DFT results

With binary-encounter-Bethe (BEB) theory on Hartree-Fock orbitals with an ωB97M-V threshold, we obtain for gaseous RuCl3Br (name: bromotrichlororuthenium) (remark: not checked against measurements; Hartree-Fock's electronic state may differ from DFT's; a ground state's spin is unsure) a total electron ionization cross section at 70 eV of 16.9 Å², a total electron ionization cross section at 100 eV of 16.4 Å², a total electron ionization cross section at 200 eV of 12.9 Å², a total electron ionization cross section at 500 eV of 7.52 Å² and a total electron ionization cross section at 1000 eV of 4.55 Å².